Calculated properties

At the HISS+SOC level, BaMg2P2O8 in R-3 shows a computed widest gap near the Fermi level of 8.652 eV, a computed gap between filled and empty levels of 8.652 eV, a shear modulus (Hill average) of 55.33 GPa, a Young's modulus (Hill average) of 133.7 GPa, an elastic constant C11 of 221.3 GPa and an elastic constant C12 of 65.76 GPa.
According to HSE06+D3(BJ), Te-site Au (6-fold site) in Te4O9 in R-3 (site fraction 1/8) has a computed widest gap near the Fermi level of 2.214 eV, a computed gap between filled and empty levels of 0.000 eV, a net spin moment of the cell of 1 μB and a largest spin moment on one atom of 0.073 μB.